First-principles data

## BeAs2 (I4122)
DFT (r2SCAN) results
formation energy: 0.02 eV per atom

## Ba8Zr3Sb4O24 (I4/mmm)
r²SCAN with the gap of HSE06, with independent particles results
highest principal long-wave refractive index: 1.97
energy of the single oscillator that stands for its dispersion: 10.3 eV

## Sr3P2 (strontium phosphide) (I-42d)
perturbation theory (r²SCAN) results
electronic permittivity, as AMSET was given it: 7.8

## Zn2GeSe4 (I-4), (110) face
r²SCAN+rVV10 results
surface energy: 0.79 J/m²